amorphous ternary oxide containing gallium and zinc in a mole ratio of 5 to 1, Ga atom (bonded to 4 O; 2.84 Å from the defect) at interstitial H (charge +1; as a hydroxyl; nearest metals Ga at 2.3 Å, Zn at 2.3 Å, Ga at 2.6 Å, Ga at 2.7 Å and Ga at 2.8 Å) / LAK on r2SCAN geometries (remark: such values missed their lab check; a learned potential made the glass; includes a lasting rearrangement of the glass) / ⁷¹Ga NMR quadrupolar coupling parameter C_Q: 21.8 MHz
In-Ga-Zn oxide (amorphous, 1:4:1 metal atomic ratio), Ga atom (bonded to 5 O; 2.58 Å from the defect) at an O vacancy holding two H (charge +2; as one H on metal and a hydroxyl; the missing O was bonded to 1 In, 1 Ga and 1 Zn; nearest metals Ga at 2.1 Å, Zn at 2.2 Å, In at 2.7 Å, Ga at 2.8 Å and Zn at 3.1 Å) / r2SCAN (remark: such values missed their lab check; a learned potential made the glass) / ⁷¹Ga NMR quadrupolar coupling parameter C_Q: 11.2 MHz / ηQ: 0.56